Calculated properties

With AMSET (r2SCAN's bands fitted to HSE06's, with spin-orbit coupling), we obtain for monoclinic lead(IV) sulfide (No. 3) (temperature: 300, bands: hse06, carriers: holes, doping: 19) a hole mobility at 300 K (AMSET) of 31 cm²/(V s), a hole mobility μh at 300 K along the second-highest-mobility axis (AMSET) of 22 cm²/(V s), a relative contribution of polar optical phonons to hole scattering in the pure crystal at 300 K of 96 %, a hole POP scattering rate at 300 K (undoped crystal) of 112.6 per ps, a hole drift mobility μ computed using AMSET at a carrier density of 10¹⁹ cm⁻³ and 300 K of 57 cm²/(V s) and a p-type conductivity at p = 10¹⁹ cm⁻³ and 300 K (AMSET) of 91 S/cm.